First-principles data

SiHC(CH3)(NCH3)2 adsorbed on Ni(111) by optB88-vdW//rev-vdW-DF2 (remark: the same calculation in rev-vdW-DF2 missed its lab check; some starts fell apart, so it may be short-lived) => formation energy (gas-phase reference states: CH4, NH3, SiH4, H2) 3.52 eV
TiSi2 [Cmcm], Sc migration by the vacancy mechanism, on Ti's site, paired with a vacancy of Ti, axes a < c < b by PBEsol on r2SCAN geometries (remark: the same calculation in r2SCAN missed its lab check; an upper bound) => activation energy of diffusion at a fixed vacancy concentration 5.02 eV
Al3Ru2 [I4/mmm, No. 139], B_i migration, in the fastest direction, within the (001) plane, under 1 bar each of B2H6 and H2, as if the solution stayed dilute and no compound formed by RPBE + harmonic transition-state theory on rescaled r2SCAN geometries and vibrations (remark: not checked against measurements) => base-10 logarithm of the permeability in atoms per meter per second at 100 °C -7.3
near-interfacial O_i defect in an a-Al2O3/a-InGa3Zn2O8 stack, 5.4 Å into the amorphous Al2O3 from interface 1, bonded to 1 Al + 1 O at charge 0, bonded to 3 Al at charge -2 by HSE06 (remark: one site in one model) => net spin moment, q = -1 1 μ_B, d_min of the O atom (bond to Al, q = -1) 1.870 angstrom, IAO-based partial atomic charge on O at total charge -1 -0.53 e, Hirshfeld spin moment of the O atom carrying the most spin, charge state -1 0.69 μ_B
a free-standing (010) film of 4 cation layers cut from polar orthorhombic (Pca21) ZrO2, polar axis c, with 2 × (O replaced by 2 F) on each face per 27 Å² cell by one-shot HSE06 on r2SCAN+rVV10 orbitals and geometries (remark: not checked against measurements; the bare film is only metastable; it may have no barrier to the lower form; only metastable) => E_sub per substitution of 2 F for one O on the pristine slab, using HF and producing H2O (negative when energetically favoured) -2.263 eV, ionization potential change ΔI compared with the bare slab (bulk valence band top to vacuum level, both faces averaged) 1.23 eV
clean MgO(100) surface, ordered monolayer of the thiol C12H26S (R-SH → RS* + H*, R = dodecyl, H* on a surface anion) by optB88-vdW on rev-vdW-DF2 geometries (remark: this kind of calculation missed its lab check; at one density or more, protons moved, so the layer isn't quite the equation's product) => packing density with the lowest energy per molecule among 3.25, 3.79 and 4.55 4.55 molecules/nm²
cleavage of the Ga–N bond by H3PO4 in water for the GaCl2(H2O)-NHGa(OH)2(H2O) cluster model of GaN, 3 further explicit waters, etchant at 1 mol/L, a path on which the metal first binds the new group by LC-ωPBE-D3(BJ)/SMD//B3LYP-D4 (remark: this method missed its lab check; includes the metal's uptake of water; the metal may hold too few waters; forms with a further bridge, which can be much lower, were left out) => Gibbs free energy of the reactant complex relative to the separated reactants at 25 °C -8.7 kJ/mol, activation free energy from the separated reactants to the first transition state (Ga–O bond formation) at 25 °C 14.2 kJ/mol, G(intermediate) − G(separated reactants) at 25 °C (bond intact, new non-aqua ligand on the metal) -22.8 kJ/mol, Gibbs energy of the Ga–N cleavage transition state (TS2) at 25 °C measured from the reactants at infinite separation 42.6 kJ/mol, relative free energy of the product complex (PC) at 25 °C, with the sum of the isolated reactants set to zero -45.4 kJ/mol
Nb4N3 [I4/mmm], Cl trapped at a vacancy of N, the lowest of the inequivalent N sites by r2SCAN+rVV10 on rescaled r2SCAN geometries (remark: not checked against measurements; includes the vacancy's move to another kind of site) => log₁₀(N_vac/N_host) for a trapped Cl fraction of 0.5 at T = 100 °C -11.9, log₁₀(N_vac/N_host) for a trapped Cl fraction of 0.5 at T = 400 °C -6.8, log₁₀(N_vac/N_host) for a trapped Cl fraction of 0.5 at T = 800 °C -4.4
osmium [P6_3/mmc, No. 194], freestanding 0.65-nm-thick (0001)-oriented thin film, 3 atomic layers, with 7.7 F atoms/nm² adsorbed in an ordered layer on the top face by r2SCAN (remark: not checked against measurements) => energy of adsorption per fluorine atom from 1/2 F2, negative when bound, neglecting zero-point vibrations -3.03 eV
amorphous ternary oxide containing indium and gallium in a mole ratio of 2 to 1, In atom (bonded to 6 O; 3.86 Å from the defect) at an O vacancy holding one H (charge +1; as H on metal; the missing O was bonded to 1 In and 2 Ga; nearest metals Ga at 1.9 Å, Ga at 2.5 Å, In at 2.6 Å, In at 2.9 Å and Ga at 3.6 Å) by r2SCAN (remark: such values missed their lab check, which had only other elements; a learned potential made the glass; the sign means little, as η is near 1) => quadrupole coupling constant C_Q of ¹¹⁵In 170 MHz, asymmetry parameter η of the electric field gradient tensor 0.99
aqueous oxidation of the Si-H bond of an edge Si(OH)-H group on an H-capped ten-atom silicon cage modelling the Si(100) face, by H2O2 with NH3, 3 further explicit waters, etchant at 1 mol/L, its parts already together, multistep oxidation by ωB97M-V/C-PCM//B3LYP-D4 (remark: this method missed its lab check) => Gibbs free energy of the reactant complex relative to the separated reactants at 25 °C 24.6 kJ/mol, Gibbs energy of activation for TS1 measured from the separated reactants (Si-O formation and H transfer, 25 °C) 44.9 kJ/mol, relative Gibbs energy of the intermediate adduct (25 °C, separated reactants taken as zero) 33.8 kJ/mol, relative free energy of the product complex (PC) at 25 °C, with the sum of the isolated reactants set to zero -412.1 kJ/mol
amorphous In3GaZn2O8 with an amorphous Al2O3 overlayer, Al atom (bonded to 4 O at 1.72 to 1.85 Å; 2.2 Å from the defect's centre; 2.2 Å into the amorphous Al2O3 from the interface) at an O vacancy (charge +2; 2.1 Å into the amorphous Al2O3 from the interface) in a stack by r2SCAN ΔSCF on HSE06 geometries (remark: atoms' shifts narrowly missed their lab check; one small model of the interface; includes a wider rearrangement of the stack; atoms move off their sites; the frozen core made Al's shifts 12% off in test molecules) => ΔBE (Al 2p, same atom, with defect minus without) 1.47 eV